Calculated properties

alpha-Al2O3 (R-3c), Ge on Al's site next to Hf on Al's site, charge -1, spin 1/2, about C3 symmetry, nucleus: O with 3 Al at 1.81 to 1.91 Å and 1 Ge at 2.01 Å, 2.01 Å from the atom with the most spin, mean of 3 alike; hybrid DFT (HSE06); principal ¹⁷O hyperfine value (smallest in size) -34.5 MHz; principal ¹⁷O hyperfine value (middle in size) -35.0 MHz; principal ¹⁷O hyperfine value (largest in size) -65.3 MHz; core-polarization part of the isotropic ¹⁷O hyperfine coupling 7.17 MHz